First-principles data

amorphous In-Ga-Zn oxide (In:Ga:Zn = 4:1:1), In atom (neighbours O at 2.11, 2.17, 2.25, 2.25 and 2.38 Å; H at 1.87 Å; nearest metal In at 3.23 Å; 1.8 Å from the defect) at an O vacancy holding one H (charge -1; as H on metal; the missing O was bonded to 4 In; nearest metals In at 1.8 Å, In at 2.0 Å, In at 2.6 Å, In at 2.8 Å and In at 3.4 Å) | HSE06 ΔSCF on r²SCAN geometries (remark: not checked against measurements; a learned potential made the glass; it may ionize in a larger cell; metals trap two of the electrons, and in HSE06 such forms are almost never as stable as charge +1; without the cell's charged background, about 0.2 eV higher per unit of positive charge) | XPS chemical shift ΔE_b of the In 3d level relative to its mean in the defect-free film 0.16 eV
amorphous indium gallium zinc oxide with an atomic ratio of In:Ga:Zn = 5:1:3, In atom (neighbours O at 2.11, 2.18, 2.18, 2.27 and 2.38 Å; H at 1.76 Å; nearest metal Zn at 2.98 Å; 1.76 Å from the defect) at interstitial H (charge -1; as H on metal; nearest metals In at 1.8 Å, Ga at 2.0 Å, Ga at 2.6 Å, Zn at 2.8 Å and In at 3.4 Å) | LAK ΔSCF on r²SCAN geometries (remark: not checked against measurements; a learned potential made the glass; usually not the lowest form at this charge; without the cell's charged background, about 0.2 eV higher per unit of positive charge) | XPS chemical shift ΔE_b of the In 3d level relative to its mean in the defect-free film -0.32 eV
amorphous InGaZnO4 of low density (5.53 g/cm³), In atom (with a share of the trapped electrons; neighbours O at 2.18, 2.23, 2.28 and 2.38 Å; nearest metal Zn at 2.57 Å; 1.72 Å from the defect) at an O vacancy holding one H (charge -1; as H on metal; the missing O was bonded to 3 In and 1 Zn; nearest metals In at 1.7 Å, Zn at 2.0 Å, In at 2.5 Å, In at 2.7 Å and In at 2.8 Å) | HSE06 ΔSCF on r²SCAN geometries (remark: not checked against measurements; a learned potential made the glass; it may ionize in a larger cell; metals trap two of the electrons, and in HSE06 such forms are almost never as stable as charge +1; without the cell's charged background, about 0.2 eV higher per unit of positive charge) | XPS chemical shift ΔE_b of the In 3d level relative to its mean in the defect-free film -0.72 eV
amorphous In-Zn mixed oxide with a molar In-to-Zn ratio of 1:1, In atom (neighbours O at 2.10, 2.16, 2.17, 2.18, 2.28 and 2.32 Å; nearest metal Zn at 3.10 Å; 3.83 Å from the defect) at interstitial H (charge +1; as a hydroxyl; nearest metals In at 2.5 Å, In at 2.6 Å, In at 2.9 Å, In at 3.2 Å and Zn at 3.2 Å) | HSE06 ΔSCF on r²SCAN geometries (remark: not checked against measurements; a learned potential made the glass; includes a lasting rearrangement of the glass; without the cell's charged background, about 0.2 eV higher per unit of positive charge) | XPS chemical shift ΔE_b of the In 3d level relative to its mean in the defect-free film 0.15 eV